Simulation summary

With r²SCAN+rVV10, we obtain for the etch step Cl(g) → Cl (on its neighbour Si), with none of the surface's bonds parted (the first reaction of Cl• near the C-Si back bond of (*Si)2(*SiCl)CCl; C in place of the reacting Si atom) on (2×1)-reconstructed Si(100) carrying one Cl on every dimer atom (surface area of 1.18 nm² per cell) (remark: a structure isn't fully relaxed; its electronic state is in doubt) an equilibrium length of the newly formed Si-Cl bond in the optimized product structure of 2.16 Å.